DFT results

Ta$_7$Ni [Im$\bar{3}$m, #229], +1.5% (110) biaxial strain; MACE-MPA-0 (machine-learned potential); total energy per atom referenced to zero strain: 5.677 meV/atom; avg. in-plane stress (+ = tension): 3.406 GPa
antimony selenobromide [P6$_3$mc, #186]; rev-vdW-DF2; C33: 29.19 GPa; C44: 10.66 GPa; Voigt-Reuss-Hill Poisson ratio ν$_{VRH}$: 0.268
Fe$_2$Pt$_3$Pd$_7$ [C2/m, #12]; EAM (force field) (remark: without LO-TO splitting); top zone-centre optical mode: 229 cm^-1
ZnCoSe$_2$ [P$\bar{4}$m2, #115]; PBEsol+DMFT (remark: not the ground state); largest persistent d-electron local moment in the paramagnet: 2.827 μB; instantaneous d-shell moment (maximum over sites): 2.866 μB
WPS5 [C2/c]; DFT (r2SCAN); V/N: 21.7 Å³ per atom
CaIr$_2$In$_2$ [I4/mmm, #139], relaxed from I4/mmm; RPA@r2SCAN (remark: doubtful: it includes the strain energy of another functional's geometry); total energy with respect to the Fmmm structure: 0.210 meV/atom
Hf$_3$SSe$_3$Te$_2$ [Cm, #8], with the lattice vectors of Pt$_3$SSe$_3$Te$_2$; r2SCAN+rVV10; electronic DOS in a window of about ±0.2 eV centered on the Fermi energy: 0.104 states/eV per atom
Ga7AlTe8 [P3m1], on the lattice of Ga7AlSe8; r2SCAN+D3(BJ); C33: 119.1 GPa; C44: 26.39 GPa; Voigt-Reuss-Hill Poisson ratio ν$_{VRH}$: 0.298
zinc(II) sulfide [P6$_3$mc, #186], uniaxial strain ∥ [1$\bar{1}$00]: +1.5%; PET-MAD-S 1.6 (machine-learned potential); total energy per atom referenced to zero strain: 1.271 meV/atom; stress along the uniaxial loading direction (positive for tension): 1.441 GPa
Ta2Sn3SSe9 [P3m1]; r2SCAN+rVV10; electronic DOS in a window of about ±0.4 eV centered on the Fermi energy: 0.275 states/eV per atom
La$_3$LuBiSb$_3$ [Amm2, #38]; GAM; ΔE$_f$: -0.66 eV/atom
B$_4$AlP$_3$As$_2$ [Imm2, #44]; MS0; theoretical E$_g$: 1.19 eV
Mn3Fe3PdNi [Cmcm], at 4.5 GPa; DFT-PBEsol; electronic DOS in a window of about ±0.4 eV centered on the Fermi energy: 1.152 states/eV per atom; spin polarisation near the Fermi level: 14.99 %; maximum local spin moment: 2.859 μB
BaPbRu2O6 [P3m1]; TPSS; theoretical E$_g$: 0.00 eV
cadmium(II) fluoride, atomically thin sheet; DFT (LDA); E$_{vac}$ − E$_{CBM}$: 5.34 eV
Fe$_2$NiSn [P4/mmm, #123]; DFT-PBEsol; lowest zone-centre optic mode frequency (negative when imaginary): 133.1 cm^-1